- α-cristobalite SiO2(101) with 4.9 single silanols per nm², band of the C-O stretch of O bonded to C and Hf (mixed with the Si-O stretch of O bonded to Hf and Si; the lower in wavenumber of 2 such; one mode per cell) at the reacting site after the step O-HfCl3* + iPrOH → O-HfCl2(OiPr)* + HCl (earlier: HfCl4 binds at O-H and loses Cl as HCl), 1.6 nm² cell: r2SCAN+rVV10 (remark: the product may have lower forms) avg. bond length (stretching bonds) 1.421 Å, Cartesian interatomic force constant along the bond 16.0 eV/Å², share of the assigned vibration in the band 24 %